Calculated properties

Task: estimate the HSE06-D3(BJ)//r2SCAN+rVV10 with a ωB97M-V cluster correction result for the etch step (*Si)3Si• + FNO(g) → (*Si)3SiF + NO(g) (the dangling bond taking F from FNO) on Si(111), with one F on each top Si atom (1.15 nm² cell) (remark: r2SCAN+rVV10 missed its lab check on barriers; no saddle was found; semilocal DFT tends to lower or remove radicals' barriers).
Answer: overall activation barrier including product desorption (maximum energy increase from any state to a subsequent one) 0.09 eV